DFT results

Formula; Symmetry; System; Functional; Density of states within about 0.2 eV of the Fermi level [states/eV per atom]
hexagonal NbWCo₆; P6̄m2; (0001) plane strained biaxially by +2.4%; r²SCAN+rVV10; 0.918